Computed values

When Li2MoTe4 in I-42m (at 3 GPa) is calculated with hybrid DFT (HSE06), the computed smallest direct gap is 0.935 eV.
As measured, unstrained CdSe (hexagonal, P63mc) has a band gap of 1.75 eV (293 K). We ran OFR2 on wurtzite CdSe (-1.2% uniaxial strain along [1-100]) and found that its computed smallest direct gap is 0.773 eV.
When HCdOF in Pmn21 is calculated with GW (G0W0@r2SCAN), the computed smallest direct gap is 4.376 eV.
We ran vdW-DF-cx on Hg2BiSbO6 in R-3 and found that its computed smallest direct gap is 2.048 eV.